Computed values

aniline adsorbed on amorphous SiO2 with 4.1 OH per nm², coverage 0.69 per nm², intact
functional: CCSD(T)-corrected RPA+rSE//r2SCAN+rVV10
remark: this method missed its lab check; one small patch, and a learned potential made the glass; the surface is metastable, as it has a lower form
E_ads (negative for stable adsorption): -0.99 eV